Computed values

C2H6Ag2N12 (No. 15) / r²SCAN+rVV10 / mean Bader charge (Ag): 0.67 e / mean Bader charge (C): 1.49 e / mean Bader charge (N): -0.57 e / mean Bader charge (H): 0.42 e
Ba2VO4 (No. 14) / r²SCAN+U / gap slope with pressure: -2.8 meV/GPa / theoretical gap slope with log volume: 0.19 eV / theoretical least direct gap slope with log volume: 0.19 eV / log moment slope with log volume: 0.14 / hydrostatic bulk modulus: 67.4 GPa
La4RuAl (C2/c) / r²SCAN / mean Bader charge (La): 0.83 e / mean Bader charge (Ru): -1.64 e / mean Bader charge (Al): -1.67 e
Fe2Pd9Au (No. 123) / r²SCAN / electrons per atom (filled shells, Fe 3d): 6.3 / band centre from the Fermi level (filled shells, Fe 3d): -4.05 eV / electrons per atom (filled shells, Pd 4d): 9.3 / band centre from the Fermi level (filled shells, Pd 4d): -2.76 eV / electrons per atom (filled shells, Au 5d): 9.7 / band centre from the Fermi level (filled shells, Au 5d): -4.14 eV
Ag3IrF7 (No. 8) / r²SCAN / electron density of states mass: 7.9 m_e / effective density of conduction states at 300 K: 5.6e+20 per cm³ / distance to the next conduction band of its spin: 1.38 eV / distance to the conduction bottom of the other spin: 0.92 eV / hole mass: 4.2 m_e / hole density of states mass: 4.4 m_e
La8Sn5As (No. 82) / r²SCAN / states at the Fermi level: 0.84 per eV per atom
Ca3Ru2Ga9 (Immm) / r²SCAN / permittivity at 633 nm (ε1): 3.0 / permittivity at 633 nm (ε2): 20
BaZnP (No. 12) / r²SCAN+rVV10 / interband onset: 0.39 eV / sunlight absorbed by an opaque piece: 66 % / daylight through a 10 nm film: 44 % / width of hyperbolic range: 0.00 eV / mean interband ε2 from 800 to 2500 nm: 4.5